Calculated properties

We ran DFT (r2SCAN) on Mn2GaC MAX phase and found that its formation energy per atom is -0.16 eV per atom.
When tetragonal CaScCF (space group I41/a) is calculated with DFT (r2SCAN), the formation energy per atom is -1.78 eV per atom.
We ran r2SCAN+rVV10 on Pd5Te3 (space group Cmcm) and found that its ρ_calc is 10.10 g/cm³, its formation energy with respect to competing phases is 102 meV/atom, its cohesive energy (E_coh) is 3.99 eV per atom and its DOS at the Fermi level is 0.41 per eV per atom.
When monoclinic NbF (space group C2/m) is calculated with DFT (r2SCAN), the volume is 14.3 Å3/atom.
We ran DFT (r2SCAN) on La3GdRuI5 (space group P1) and found that its volume is 38.9 Å3/atom.
We ran DFT (r2SCAN) on monoclinic FrDy2AlO5 (space group P2) and found that its formation energy per atom is -3.29 eV per atom.
We ran r2SCAN+rVV10 on monoclinic RhAs4 (space group C2/m) and found that its magnetic moment per atom is 0.00 μB/atom.
We ran DFT (r2SCAN) on TiTa3C (space group Pm) and found that its formation energy per atom is -0.37 eV per atom.
We ran DFT (r2SCAN) on Ca3Co5Al2Si5 (space group Pmm2) and found that its formation energy per atom is -0.45 eV per atom.
When tetragonal MnGeTeO6 (space group P42nm) is calculated with r2SCAN+U+rVV10, the magnetic moment per atom is 0.00 μB/atom.
We ran r2SCAN+rVV10 on orthorhombic TeF4 (space group C2221) (nonmagnetic calculation) and found that its formation energy per atom is -2.25 eV per atom. When TeF4 (P212121) is measured, the formation enthalpy is -1032.2 kJ/mol, or -2.1396 eV/atom (298 K).
We ran r2SCAN+rVV10 on monoclinic Au2CSe (space group Pc) and found that its volume is 17.8 Å3/atom.
We ran r2SCAN+rVV10 on the (11-26) rhombohedral InSn3Sb surface (space group R3m) and found that its surface energy is 0.74 J m-2.
When monoclinic Zn2CoMnO4 (space group Pm) is calculated with r2SCAN+U (remark: the magnetic order is undecided), the J_s is 0.24 T and the energy change from FM to the most stable non-FM ordering is -85 meV per magnetic atom.
We ran PBEsol+DMFT at 600 K on cubic NiO (space group Fm-3m) (double counting: following, kelvin: 600) and found that its proportion of states on the magnetic ions at that gap's poorer edge is 0.00 %.
When Ba2PaVO6 (space group Fm-3m) is calculated with hybrid DFT (HSE06), the formation energy per atom is -3.26 eV per atom.
We ran r2SCAN+rVV10 on rhombohedral Cd2AlAsS2 (space group R3m) and found that its volume is 24.7 Å3/atom.
We ran DFT-PBEsol on YHfRuO6 (space group P-31c) and found that its maximum local magnetic moment is 1.42 μ_B, its J_s is 0.00 T and its energy change from FM to the most stable non-FM ordering is -44 meV per magnetic atom.
When rhombohedral CaFeIn3O4 (space group R-3m) is calculated with PET-OMat, harmonic, on a structure that the potential relaxed and DFT didn't, the lowest Γ-point optical phonon frequency from a machine-learned potential (negative if imaginary) is 47 cm⁻¹, the highest Γ-point phonon frequency without LO-TO splitting (machine-learning potential) is 495 cm⁻¹, the MLIP-predicted frequency of the softest cell-doubling mode (negative for an unstable mode) is 9 cm⁻¹, the wavenumber of the largest imaginary mode from a machine-learned force field (written as negative, 0 if absent) is 0 cm⁻¹, the phonon ω_max (MLIP) is 495 cm⁻¹ and the average phonon frequency from a machine-learning interatomic potential is 241 cm⁻¹.
We ran HSE06+D3 on monoclinic CrMoF7 (space group C2) and found that its calculated direct band gap is 2.72 eV and its ρ_calc is 4.01 g/cm³.
We ran r2SCAN+DMFT at 600 K with a fixed double counting, paramagnetic on Nb12Mn3Ru (space group Pm-3m) (double counting: fixed, bands: r2scan, kelvin: 600) and found that its band gap of the paramagnetic state from DMFT is 0.0 eV, its ratio of the DMFT effective mass to the band mass is 1.22, its Sommerfeld coefficient γ per formula unit from DMFT is 39.5 mJ/(mol K²), its maximum persistent local magnetic moment along one axis in the paramagnetic state (DMFT) is 0.40 μ_B and its largest instantaneous local magnetic moment along one axis from DMFT is 2.09 μ_B.
When tetragonal LaCr2Th2N6 (space group I4/mmm) is calculated with DFT-PBEsol, the magnetic moment per atom is 0.00 μB/atom.
We ran r2SCAN+rVV10 on SiP2N4S (space group Pnma) and found that its volume is 10.7 Å3/atom.
When EuTa2S6 (space group P-31m) is calculated with DFT (r2SCAN), the formation energy per atom is -1.37 eV per atom.
When AuSnF3 (space group P21/m) is calculated with r2SCAN+rVV10, the ρ_calc is 8.24 g/cm³, the formation energy with respect to competing phases is 73 meV/atom, the cohesive energy (E_coh) is 4.03 eV per atom and the DOS at the Fermi level is 0.06 per eV per atom.
We ran r2SCAN+rVV10 on trigonal SnNbSe4 (space group P312) (remark: the magnetic order is undecided) and found that its magnetic moment per atom is 0.16 μB/atom.
We ran r2SCAN+U on orthorhombic MnPoO3 (space group Pbca) and found that its volume is 14.2 Å3/atom.
When trigonal CBi2 (space group P-3) is calculated with r2SCAN+rVV10, the magnetic moment per atom is 0.02 μB/atom.
We ran a learned potential, Reuss's bound at 300 K, on a structure that the potential relaxed and DFT didn't on rock-salt ScAs and found that its Reuss-averaged bulk modulus B_R at room temperature (ML potential) is 93.3 GPa.
We ran r2SCAN+rVV10 on PdC (space group P21/m) (no spin) and found that its volume is 11.7 Å3/atom.
When orthorhombic PdTe4 (space group Pmna) is calculated with r2SCAN+rVV10, the magnetic moment per atom is 0.00 μB/atom.
When monoclinic MgMnScO4 (space group Cm) is calculated with r2SCAN+U, the volume is 11.3 Å3/atom.